Crystal; Symmetry; System; Theory; Result; experiment
Sr2SiO4; I4/mmm; -; RPA@r2SCAN; formation energy -3.13 eV per atom; Sr2SiO4 (phase not stated): formation enthalpy -2304.5 kJ/mol (298 K)
CdI2-type HfTe2; -; under 0.5 GPa; DFT (LDA); "density of states within about 0.2 eV of the Fermi level 0.319 states/eV per atom; mean Fermi velocity 5.695 10⁵ m/s"; -